Computed values

Compound & Case & Theory & Remark & Infrared intensity (per cell, field normal to the surface) [km/mol] \\
\hline
hydroxylated α-cristobalite SiO2(101) (single silanols, 4.9 OH/nm²) & band of the bend of OH bonded to In (mixed with the torsion of OH bonded to Si; Si-O stretch of OH bonded to In and Si; 2 modes per cell) at the reacting site before the step In-O-H* + HfCl4 → In-O-HfCl3* + HCl (earlier: InMe3 binds at O-H and loses Me as CH4, then H2O replaces the grafted group's Me with OH, releasing CH4 (twice)), 1.6 nm² supercell & r²SCAN+rVV10 & not checked against measurements & 27 \\
otherwise H-terminated Si(110) & band of the Si-H stretch of SiH bonded to three Si (4 modes per cell) at the reacting site after the step BCl3(g) → BCl2* + Cl* (at two bonded surface atoms (bare Si and bare Si)), 1.3 nm² supercell & rev-vdW-DF2 & not checked against measurements; the product may have lower forms & 17 \\
β-Si3N4(0001) (OH: 6.0 nm⁻², NH: 6.0 nm⁻²) & band of the N-H stretch of hydrogen-bonded NH bonded to two Si (one mode per cell) at the reacting site before the step O-H* + Hf(NMe2)4 → O-Hf(NMe2)3* + HNMe2, 1.5 nm² supercell & rev-vdW-DF2 & not checked against measurements & 10 \\